DFT results

[r2SCAN on HSE06 geometries] bixbyite In2O3 (Ia-3), N on O's site next to Ti on In's site, charge +3, spin 1/2, on the In site with 6 O at a mean 2.19 Å, about C1 symmetry, nucleus: In with 5 O at 2.10 to 2.16 Å, 3.53 Å from the atom with the most spin: quadrupole coupling eQVzz/h of ¹¹⁵In = 227 MHz, net spin on the atom (in its Voronoi cell) = 0.004 electrons